DFT results

transition-state theory on optB88-vdW//r2SCAN+rVV10 (no better than guessing on published processes) gives the initial uptake of RuO4 after the inhibitor trimethoxy(phenyl)silane (100 Pa; a full layer wherever it stays) on uncovered TiN(100) compared with amorphous SiO₂ having an OH density of 4.1 nm⁻² (precursor gas at 10 Pa) (remark: r2SCAN+rVV10 missed its lab check on sticking probabilities; first steps on ideal surfaces, not a film's selectivity; one patch of a glass that a learned potential made; the limits are for a further step that takes 1 s or no time; the slab has a lower form; this approach missed its lab check on selectivity; uptake on TiN(100) may be too high) a lower limit of log10 of the uptake rate on TiN(100) over that on SiO2 (150 °C) of 10.1 and a upper limit of log10 of the uptake rate on TiN(100) over that on SiO2 (150 °C) of 22.2.